At the ωB97X-D3(BJ) level, the gas-phase protolysis Ni(Me-amd)2 + HCOOH → Ni(Me-amd)(HCOO) + HMe-amd (HMe-amd: N,N'-dimethylacetamidine, Me-amd: N,N'-dimethylacetamidinate) shows a H-N distance (new bond in the second product) of 1.00 Å and a H-N Mayer bond order (new bond in the second product) of 0.97.
According to ωB97X-D3(BJ), the product complex of the gas-phase reaction Mo(N(CH3)2)4 + Si(OH)(NH2)3 → Mo(OSi(NH2)3)(N(CH3)2)3 + HN(CH3)2 (singlet; second reactant: a molecular model of a silanol on nitride; surface modeled: silicon nitride) (remark: spin-contaminated) has a H-N distance (bond that the reaction forms) of 1.02 Å and a H-N Mayer bond order (bond that the reaction forms) of 0.92.
According to ωB97X-D3(BJ), the product complex (PC) of the gas-phase protolysis reaction Zr(N(CH3)2)4 + HCOOH → Zr(N(CH3)2)3(HCOO) + HN(CH3)2 (in the singlet electronic state) has a H-N distance (bond that the reaction forms) of 1.02 Å and a H-N Mayer bond order (bond that the reaction forms) of 0.94.
According to ωB97X-D3(BJ), the reactant complex of the gas-phase protolysis Nb((CH3)3CN)(N(CH3)2)3 + (CH3)2NNH2 → Nb(CH3N(CH3)NH)((CH3)3CN)(N(CH3)2)2 + HN(CH3)2 (singlet) has a H-N distance (bond that the reaction forms) of 2.30 Å and a H-N Mayer bond order (bond that the reaction forms) of 0.00.
At the ωB97X-D3(BJ) level, the product complex (PC) of the gas-phase protolysis reaction Al(N(CH3)2)3 + PH3 → Al(N(CH3)2)2(PH2) + HN(CH3)2 (in the singlet electronic state) shows a H-N distance (bond that the reaction forms) of 1.02 Å and a H-N Mayer bond order (bond that the reaction forms) of 0.94.
At the ωB97X-D3(BJ) level, the transition state of the gas-phase protolysis Nb((CH3)3CN)(N(CH3)2)3 + CH3OH → Nb((CH3)3CN)(N(CH3)2)2(CH3O) + HN(CH3)2 (on the singlet potential energy surface) shows a H-N distance (forming bond) of 1.36 Å and a H-N Mayer bond order (forming bond) of 0.35.